DFT results

Calculations on N diffusion in bulk Ir with r²SCAN+rVV10 (remark: the same calculation in r2SCAN missed its lab check) yield an energy barrier for interstitial N migration of 2.28 eV.